Computed values

Cd2SSe (Pmm2); GGA-PBEsol; min. optical phonon freq. at Γ (imag. as negative) 31.51 1/cm; κl,avg (300 K) 6.792 W/m-K; isotopically pure lattice thermal conductivity κ_pure at room temperature, averaged over x, y and z 6.948 W/m-K
CsScCdF6 (P312); r²SCAN; min. optical phonon freq. at Γ (imag. as negative) 58.85 1/cm